Crystal  Symmetry  System  Method  Result
AgScP₂S₆  P-31c  -  r2SCAN+rVV10  modulus of rigidity 17 GPa; Young's modulus E 43 GPa
Pt2TiO6  Pmn21  -  r2SCAN+U  a-axis lattice thermal conductivity κ_lat at 300 K (r2SCAN+U, phonon BTE) 22.53 W/mK; r2SCAN+U phonon thermal conductivity in the b direction at 300 K from the Boltzmann transport equation 7.57 W/mK; lattice thermal conductivity along the c axis at 300 K (BTE, r2SCAN+U) 10.63 W/mK; lattice thermal conductivity along the most conductive direction at 300 K (BTE, r2SCAN+U) 22.53 W/mK; phonon mean free path at 50% cumulative lattice thermal conductivity at 300 K (BTE, r2SCAN+U) 47.4 nm; directionally averaged isotopically pure lattice thermal conductivity κ_lat at 300 K from the Boltzmann transport equation with r²SCAN+U 13.64 W/mK
Ac₂Ge₂O₇  P2₁/c  -  r2SCAN  net magnetization 0.00 μB/atom
MgZn₄S₅  I-4  temperature: 300  Boltzmann equation in PET-MAD, on a structure that the potential relaxed and DFT didn't  average phonon thermal conductivity at 300 K from Boltzmann transport with an ML potential 22.40 W/mK; lattice contribution to the thermal conductivity at 300 K, maximum over all directions (Boltzmann transport, machine-learnt potential) 23.09 W/mK; smallest principal value of the MLIP-based BTE lattice thermal conductivity tensor at 300 K 21.02 W/mK; lattice thermal conductivity anisotropy ratio κ_max/κ_min at 300 K (BTE, machine-learned potential) 1.10; direction-averaged LTC in the isotopically pure limit at 300 K (MLP-based phonon BTE) 23.43 W/mK; mean relative phonon linewidth at 300 K (BTE, machine-learning potential) 1.36 %
YMnAsO₆  P312  -  a learned potential, at 300 K with vibrations, on a structure that the potential relaxed and DFT didn't  MLIP atomic volume at 300 K with phonon contributions 11.13 Å^3/atom
Cu₃Ga₂CrO₆  P6₃/mcm  -  r2SCAN+U  bulk modulus B 172 GPa
Pt8AsS15  P2/m  -  r2SCAN  ΔHf -0.44 eV atom⁻¹
ZrNb₆In  R-3m  -  r2SCAN+rVV10  atomic volume 18.7 Å^3/atom
CaMg₅Ta₂O₂N₆  P4bm  -  r2SCAN  total (electronic + ionic) dielectric constant 33.6
cadmium diarsenide  Pna2₁  temperature: 300, bands: hse06, carriers: holes, doping: 19  AMSET without the carriers' screening of phonons (r2SCAN's bands fitted to HSE06's, with spin-orbit coupling)  p-type Seebeck coefficient S (10¹⁹ cm⁻³, 300 K, AMSET) 391 uV/K; p-type PF_max (AMSET, 300 K) 26.5 μW/(cm K²); doping-optimised p-type AMSET power factor along the most favourable axis at 300 K 32.0 μW/(cm K²); best-to-worst-axis S²σ ratio at 300 K from AMSET, at the hole concentration that maximises the best-axis S²σ 1.5; peak p-type ZT at 300 K with an assumed lattice thermal conductivity 0.59
La₂NiN₂  I4/mmm  -  r2SCAN, at 300 K with vibrations  V(300 K) from r2SCAN with phonon contributions 17.19 Å^3/atom
Cs₃K₂SnP₃  P2₁/c  temperature: 300  r2SCAN+rVV10  phonon thermal conductivity along the c axis at 300 K from r2SCAN Boltzmann transport calculations 0.44 W/mK